Computed values

According to r²SCAN on r²SCAN+rVV10 geometries, a free-standing (101) film of 8 cation layers cut from polar orthorhombic (Pca21) Hf0.5Zr0.5O2 (polar axis c, Hf and Zr in alternate planes, with 2 × (O replaced by 2 F) on each face per 37 Å² cell) (remark: not checked against measurements; includes the effect of the field from its faces' net charge; it may have no barrier to the lower form; only metastable) has a ΔE vs. bulk m-phase (P21/c) and free HF and H2O at 0 K of -53.2 meV per cation.